First-principles data

- MgSc2In (Cmcm): HSE06 (remark: without LO-TO splitting) top optical phonon 290 cm⁻¹
- ScInK2S4 (P-3m1): PBEsol mean electron mass 0.90 electron masses
- TiZrSi (Ima2): PBEsol density of states within about 0.2 eV of the Fermi level 0.561 states/eV per atom, shear modulus (Hill average) 93.64 GPa, Young's modulus (Hill average) 229.1 GPa, Drude plasma energy (mean over directions) 3.079 eV, resistivity times mean free path, ρλ (mean over directions) 19.16 10⁻¹⁶ Ω m², Poisson's ratio (Hill average) 0.224
- VW3N4 (Pm): HSE06 theoretical band gap 0.00 eV
- tetradymite-type Sb2SeTe2, shear strain of +2.25% between the [1-100] and [0001] directions: rVV10 energy relative to the unstrained cell 1.050 meV/atom, shear stress 0.444 GPa
- PdLaSi (P63/mmc): PBEsol density of states within about 0.2 eV of the Fermi level 0.919 states/eV per atom, shear modulus (Hill average) 31.24 GPa, Young's modulus (Hill average) 84.82 GPa, elastic constant C11 162.9 GPa, elastic constant C12 101.5 GPa, elastic constant C13 69.83 GPa
- NbPt3 (P4/mmm): LDA density of states within about 0.2 eV of the Fermi level 0.780 states/eV per atom, mean Fermi velocity 5.553 10⁵ m/s
- Pd2YAs2 (P-3m1): AM05 volume 19.0 Å³ per atom
- Al5PSb4 (I-4): PBEsol (remark: doubtful) mean electron mass 0.33 electron masses
- ZnRh2Hf (Immm): PBEsol density of states within about 0.4 eV of the Fermi level 0.272 states/eV per atom
- WSSe (R3m), (0001) in-plane biaxial strain of +1%: rev-vdW-DF2 volume 19.5 Å³ per atom
- AgCu2SbS4 (I-42m): PBEsol shear modulus (Hill average) 22.24 GPa, Young's modulus (Hill average) 60.72 GPa, elastic constant C11 93.68 GPa, elastic constant C12 67.60 GPa, elastic constant C13 65.33 GPa, elastic constant C33 92.19 GPa
- MgSiN2 (R-3m): PBEsol theoretical band gap 0.00 eV [experiment: MgSiN2 (Pna21): band gap = 5.6 eV (X-ray emission and absorption)]
- LaPtAs (I41md), -1.5% biaxial strain in the (110) plane: SevenNet-0 (machine-learned potential) (remark: without LO-TO splitting) top optical phonon 188 cm⁻¹
- PdPtSi (P4/nmm): HSE06 energy of formation -0.77 eV per atom
- Mg5SrN2Sb2 (I4/mmm): N12 shear modulus (Hill average) 56.29 GPa, Young's modulus (Hill average) 134.5 GPa, highest zone-centre vibration of the computed cell 470.1 cm⁻¹, Poisson's ratio (Hill average) 0.195, longitudinal speed of sound in a polycrystal 5.750 km/s, transverse speed of sound in a polycrystal 3.541 km/s
- Ta4Se3S5 (P3m1): HSE06+D3(BJ) theoretical band gap 0.00 eV
- TiNb3Al4 (Pm): AM05 density of states within about 0.4 eV of the Fermi level 0.647 states/eV per atom
- SiSe2 (silicon(IV) selenide) (I-42d): PET-OMAD-S (machine-learned potential) lowest optical phonon at the zone centre (negative if imaginary) 64.25 cm⁻¹
- Cu3In2 (C2/m): PET-OMAD-S (machine-learned potential) (remark: doubtful: it relaxed to a cell whose proportions differ from the given one's by over 8%) volume 16.2 Å³ per atom
- Al3CuMg3Ge2 (P-62m): LDA density of states within about 0.2 eV of the Fermi level 0.305 states/eV per atom
- Hg3SSe2 (Cmc21): PBEsol (remark: doubtful) mean lattice thermal conductivity at 300 K 0.757 W/(m K), mean lattice thermal conductivity at 300 K with a single isotope of each element 0.759 W/(m K)
- PbCd4S5 (I4/mmm): AM05 density of states within about 0.2 eV of the Fermi level 0.079 states/eV per atom
- Cu2LuLaO2Se2 (P4mm): TASK hole mass (harmonic mean over directions) 0.759 m_e